Simulation summary

compound & space group & theory & remark & result \\
\hline
monoclinic Ag$_{2}$In & C2/c, monoclinic & r2SCAN & metallic, and in good metals electrons carry most of the heat & electronic thermal conductivity at 300 K from the Wiedemann–Franz law (PBEsol) 110 W/m-K; B/G 3.32; P-wave velocity V$_{P}$ 3.51 km s⁻¹; shear wave velocity 1.63 km s⁻¹; average speed of sound 1.83 km s⁻¹; T$_{D}$ 205 K; amorphous limit of the lattice thermal conductivity 0.53 W/m-K \\
tetragonal Ti$_{3}$Ru$_{2}$ & P4/mmm, tetragonal & r2SCAN & metallic, and in good metals electrons carry most of the heat & B/G 1.95; P-wave velocity V$_{P}$ 6.46 km s⁻¹; shear wave velocity 3.57 km s⁻¹; average speed of sound 3.97 km s⁻¹; T$_{D}$ 480 K; amorphous limit of the lattice thermal conductivity 1.2 W/m-K \\
Ba2MgPuS5 & Cmc21 & r2SCAN+rVV10 shifted to the HSE06 gap & - & index of refraction along a at a wavelength of 589 nm 2.68; refractive index along the b axis at 589 nm 2.47; index of refraction for c-polarized light (589 nm) 2.41 \\
TlAuI3 & C2/m & r2SCAN+rVV10 & - & energy above the hull (EAH) 13 meV per atom; cohesive energy of the solid 2.43 eV/atom; density ρ 6.90 g cm⁻³; spin-orbit-corrected formation energy per atom -0.281 eV/atom \\